First-principles data

Si(111), with one OH on each top Si atom, reaction O-H* + MoO2Cl2 → O-MoO2Cl* + HCl (first ligand exchange), 1.15 nm² surface cell | rev-vdW-DF2//r2SCAN+rVV10 (remark: not checked against measurements) | precursor-state adsorption energy before reaction (negative = bound) -0.84 eV | ΔE<sub>rxn</sub> from the separated reactants to the separated products -0.38 eV | reaction energy from separated reactants to adsorbed products, before desorption -0.70 eV | ΔE<sub>des</sub> of the gaseous product 0.32 eV
α-cristobalite SiO<sub>2</sub>(101) with single silanols (one OH per surface Si) at 4.9 per nm², reaction Ta-O-H* + HfCl4 → Ta-O-HfCl3* + HCl (next cycle's ligand exchange; following O-H* + TaCl5 → O-TaCl4* + HCl and then O-TaCl4* + H2O → O-TaCl3(OH)* + HCl and then O-TaCl3(OH)* + H2O → O-TaCl2(OH)2* + HCl and then O-TaCl2(OH)2* + H2O → O-TaCl(OH)3* + HCl and then O-TaCl(OH)3* + H2O → O-Ta(OH)4* + HCl; the grafted Ta is bonded to one O and one OH of the surface), 1.63 nm² surface cell | RPBE//r2SCAN+rVV10 (remark: not checked against measurements) | precursor-state adsorption energy before reaction (negative = bound) -0.77 eV | ΔE<sub>rxn</sub> from the separated reactants to the separated products -0.09 eV | reaction energy at the most stable site found, from separated reactants to separated products -0.17 eV | reaction energy from separated reactants to adsorbed products, before desorption 0.13 eV | ΔE<sub>des</sub> of the gaseous product -0.22 eV
bare beta-Si<sub>3</sub>N<sub>4</sub>(0001), reaction Hf(NEtMe)4 → Hf(NEtMe)3* + NEtMe* (dissociative adsorption), 1.50 nm² surface cell | HSE06-D3(BJ)//r2SCAN+rVV10 (remark: not checked against measurements) | precursor-state adsorption energy before reaction (negative = bound) -6.52 eV | reaction energy relative to the separated reactants, product at the best site found -6.91 eV
Si<sub>0.5</sub>Ge<sub>0.5</sub>(100)-(2×1) slab with every dimer atom bonded to a single Cl, etch step (*Ge)(*GeCl)(*Si)SiCl + HCl(g) → (*GeCl)(*Si)SiCl2 + *GeH (HCl breaking the Si-Ge back bond), 1.22 nm² surface cell | r2SCAN+rVV10 (remark: not checked against measurements; one random arrangement of the alloy) | adsorption energy of the unreacted molecule (negative = exothermic) -0.17 eV | reaction energy with the separated reactants as the zero of energy 0.20 eV
H-covered 4H-SiC(000-1) with bilayer steps, apart from the reacting sites, reaction SiHCl3(g) → SiHCl2* + Cl* (dissociative adsorption) at two neighbouring atoms of a step's edge (bare Si and bare Si), 2.62 nm² surface cell | r2SCAN+rVV10 (remark: not checked against measurements; a structure isn't fully relaxed; its electronic state is in doubt) | precursor-state adsorption energy before reaction (negative = bound) -0.39 eV | reaction energy with the separated reactants as the zero of energy, to the product -3.12 eV